Computed values

At the r2SCAN level, (O2)_i in a-InGaZnO4 (remark: a learned potential made the glass; not checked against measurements, and a related check on crystals missed) shows a s.d. of the 0/-2 charge transition level (CTL) among sites beside voids of 0.14 eV, a s.d. of the 0/-1 charge transition level (CTL) among sites beside voids of 0.32 eV and a s.d. of the -1/-2 charge transition level (CTL) among sites beside voids of 0.21 eV.